LiMgF3 (Pm-3m, No. 221) by DFT-LDA -> formation enthalpy -3.02 eV atom⁻¹
ordered AlP0.5Sb0.5 (P-4m2, No. 115) by revPBE -> calculated minimum vertical band gap 0.678 eV
VNbO4 (I-4m2, No. 119), spins alternating (110) planes by DFT (PBEsol) -> mean atomic volume 11.7 A^3/atom
Cd3Se2Te (P3m1, No. 156) by HSE06@PBE -> calculated minimum vertical band gap 0.843 eV